Simulation summary

Compound  Space group  System  Functional  Remark  Result
CIn5N4  I4/m  -  DFT-LDA  -  computed band gap 0.00 eV
Ba2Li3N4Nb  C2/c  (001) facet, thickness t = 19.1 Å  HISS+SOC  -  electron affinity 1.02 eV
AgCu5  Cmmm  (100) facet, thickness t = 10.9 Å  EAM (force field)  -  surface energy 1.22 J/m2
Ge2MoSi4Ta2  C2  neutral vacancy on the Si sublattice (V_Si) (next to 3 Mo, 5 Si and 2 Ta), 27-atom supercell, elemental reference states  DFT (PBEsol)  -  formation energy 2.12 eV
As2Ga3InN2  Cm  (010) facet, thickness t = 3.6 Å  HSE03  -  computed smallest direct gap 2.477 eV
In3Zn2  P4/mbm  -  DFT (PBEsol)  -  formation energy 0.08 eV/atom
HfTiMoSi6  P2  neutral Hf-on-Mo antisite, 36-atom cell, from the pure elements  r²SCAN+SOC  doubtful: it includes the strain energy of another functional's geometry  formation energy 0.07 eV
Cu12Ni3Pt  Im-3m  -  r2SCAN meta-GGA  -  formation energy -0.01 eV/atom
Ni9Zn2Sb  P4/mmm  Pb substituting for Sb, 1 in 4  r²SCAN+rVV10  -  density of states within about 0.4 eV of the Fermi level 0.752 states/eV per atom; spin polarisation near the Fermi level -48.49 %; net spin moment of the cell 12.17 μB; largest spin moment on one atom 0.554 μB
rhombohedral BiFeO3  R3c  Cl-for-O substitution (Cl_O), 1 out of 18  HSE06 hybrid DFT  -  computed widest gap near the Fermi level 0.986 eV; computed gap between filled and empty levels 0.534 eV; net spin moment of the cell 1 μB; largest spin moment on one atom 4.054 μB
Pt8Rh  I4/mmm  Ag-for-Pt substitution (Ag_Pt) (next to 11 Pt and 1 Rh), 1 out of 24  DFT (PBEsol)  doubtful: the average over energy may be far from the value at the Fermi level itself, and can even change the other way  density of states within about 0.4 eV of the Fermi level 1.520 states/eV per atom
Hf2RuAl3  R-3m  -  HSEsol  -  density of states within about 0.4 eV of the Fermi level 0.548 states/eV per atom
Sc8C2O  C2/m  -  HSE06 hybrid DFT  -  density of states within about 0.4 eV of the Fermi level 0.775 states/eV per atom
O6Sc2TiV  R3  neutral vacancy on the vanadium sublattice (v_V), 40-atom supercell, elemental reference states  HSE06 hybrid DFT  not the ground state; doubtful: it includes the strain energy of another functional's geometry  formation energy 3.03 eV
Co7Mn3  P4/mmm  (101) facet, thickness t = 4.8 Å  DFT (PBEsol)  not the ground state; doubtful  computed band gap 0.00 eV
In5Al3PSb7  Pm  neutral Sb vacancy (site 2 of 7), 32-atom cell, from the pure elements  HSE06 hybrid DFT  doubtful: it includes the strain energy of another functional's geometry  formation energy 2.99 eV